Computed values

## gaseous P2H4, name: diphosphane
B2GP-PLYP-D3(BJ)//ωB97X-D3(BJ) results
remark: not checked against measurements
ionization energy (adiabatic): 8.66 eV

## Ta (space group Im-3m, no. 229), [100] tensile test under a steady hydrostatic tensile preload of 2 GPa, otherwise free to deform, stress and strain zeroed after preloading
r2SCAN meta-GGA results
d(Ta–Ta) (most elongated Ta–Ta bond, tensile strain ε = 12.5%): 3.728 Å
d(Ta–Ta) (most elongated Ta–Ta bond, tensile strain ε = 15%): 3.811 Å
d(Ta–Ta) (most elongated Ta–Ta bond, tensile strain ε = 16.4%): 3.858 Å
d(Ta–Ta) (most elongated Ta–Ta bond, tensile strain ε = 17.5%): 3.894 Å
d(Ta–Ta) (most elongated Ta–Ta bond, tensile strain ε = 18.1%): 3.915 Å
d(Ta–Ta) (most elongated Ta–Ta bond, tensile strain ε = 18.8%): 3.935 Å

## gas-phase dissociative ionization e⁻ + BCl(NMe2) → BCl + NMe2⁺ + 2 e⁻
CCSD(T)//ωB97X-D3(BJ) results
remark: not checked against measurements; a ground state's spin is unsure; the ion is taken intact, though it has a lower isomer
thermochemical threshold at 0 K: 12.51 eV

## pristine cobalt (0001) substrate, Cl atom (in Cl3MoO; bonded to Mo, and to Co of the surface; one of 2 alike) of the adsorbed product of the step MoOCl4 → MoOCl3* + Cl*, adsorbate coverage of 1.19 per nm²
r2SCAN ΔSCF on r2SCAN+rVV10 geometries results
remark: not checked against measurements; the product may have lower forms
Cl 2p3/2 CLS vs. Mo-bonded Cl in gas-phase MoOCl₄ (WF of the adsorbate-free surface added): -2.32 eV
initial-state contribution to the Cl 2p3/2 core-level shift relative to Cl bonded to Mo in gas-phase MoOCl₄, with the work function of the adsorbate-free surface added: -0.10 eV
final-state term of ΔBE(Cl 2p3/2) vs. Cl bonded to Mo in gas-phase MoOCl₄, after adding the work function Φ of the adsorbate-free surface: -2.22 eV

## diamond cubic Si, Na in an interstitial position, most stable configuration on the diffusion path
r2SCAN meta-GGA results
remark: this method missed its lab check
relaxation volume for q = +1, EF at the VBM: 14.9 Å³
relaxation volume ΔV_rel of the +1 charge state, Fermi energy at the conduction band edge: 12.1 Å³

## bare β-Ga2O3(010), O atom (in ClMoO2; bonded to Mo) of the adsorbed product of the step MoO2Cl2 → MoO2Cl* + Cl*, coverage 0.73 per nm²
r2SCAN+rVV10 results
remark: the surface is metastable, as it has a lower form; the product may have lower forms
O–Mo bond length: 1.67 Å
height relative to the topmost heavy atom of the surface before adsorption: 2.9 Å

## amorphous Ru45Ta30C25, melt-quenched
DFT (PBEsol) results
remark: a learned potential made the glass
DOS at the Fermi level: 0.59 states/(eV atom)

## O_Ir in the outermost atomic layer of Ir(111), relaxed O position: off-site
rev-vdW-DF2 results
remark: this method missed its lab check on pure metals
O_Ir defect formation energy with chemical potentials from gas-phase H₂O minus H₂ for O and the elemental solid for Ir: 1.90 eV
E_seg (vs. equivalent site 4.4 Å deep, negative when this site is preferred): -2.28 eV

## S substituting for Sc at the Σ3 (112)[1-10] symmetric tilt grain boundary in L12 Al3Sc, 0.61 solute atoms per nm²
DFT (PBEsol) results
remark: not checked against measurements
segregation energy relative to the equivalent site in bulk Al₃Sc (negative if bound), most stable site: -1.87 eV

## the first transition state in the aqueous cleavage of the Si-C bond of Si(OH)3-CH2SiH3 (a cluster model of SiC or SiCO) by F⁻, 1 further explicit water, etchant at 1 mol/L, associative path; at this point: Si-F forms
B3LYP-D4/C-PCM results
Si–C(leaving group) distance: 1.863 Å
imaginary frequency magnitude: 158 1/cm
interatomic distance r(Si-F) for the developing bond: 2.209 Å
angle of the bond being formed to the leaving-group bond: 85 degrees

## AlHI₂(ads) → AlHI(ads) + I(ads) on the Mo(110) surface
RPBE//rev-vdW-DF2 results
apparent activation barrier, referenced to the gas-phase reactant: -2.70 eV

## Ag (space group Fm-3m, no. 225), exchange of a solute W atom with a neighboring Ag vacancy, d = 2.9 Å, Δ(x, y, z) = (0, 0.5, 0.5) in fractional coordinates
r2SCAN meta-GGA results
remark: not checked against measurements; sensitive to the k-points; not relaxed in its magnetic state
migration barrier: 0.90 eV

## Al(acac)Cl2 adsorbed on Al/Ir-terminated IrAl(110), acac: acetylacetonate
rev-vdW-DF2 results
remark: this method missed its lab check on binding energies; some starts fell apart, so it may be short-lived
Gibbs free energy change on adsorption (harmonic) at 200 °C and 10 Pa: -0.18 eV
Gibbs free energy change on adsorption (harmonic) at 300 °C and 10 Pa: 0.17 eV
Gibbs free energy change on adsorption (harmonic) at 400 °C and 10 Pa: 0.50 eV

## reaction InHBr(g) + e⁻ → InH⁻(g) + Br(g)
PBE0-D3(BJ)//ωB97X-D3(BJ) results
remark: not checked against measurements
thermochemical threshold at 0 K: 1.93 eV

## 3R-MoS₂ (space group R3m, no. 160), Si substituting for Mo
DD-RSH-CAM results
acceptor ionization energy (−/0): 0.24 eV
(−/0) thermodynamic transition level below the conduction band edge: 1.15 eV
(2−/−) thermodynamic transition level above the valence band edge: 0.63 eV
(2−/−) thermodynamic transition level below the conduction band edge: 0.75 eV

## amorphous InGaZnO₄ with a low mass density of 4.75 g cm⁻³, O atom (neighbours In at 2.13 Å (which has 4 O), In at 2.13 Å (5 O), Zn at 2.17 Å (4 O), In at 2.27 Å (5 O); 2.28 Å from the defect) at an O vacancy (charge +2; the missing O was bonded to 3 In and 1 Ga; nearest metals In at 2.4 Å, In at 2.6 Å, Ga at 2.7 Å, In at 3.0 Å and Zn at 3.6 Å)
LAK ΔSCF on r2SCAN geometries results
remark: not checked against measurements; a learned potential made the glass; the structure isn't a minimum in HSE06; includes a lasting rearrangement of the glass; without the cell's charged background, about 0.2 eV higher per unit of positive charge
O 1s core-level shift (CLS) from the mean O binding energy in the pristine film: 0.27 eV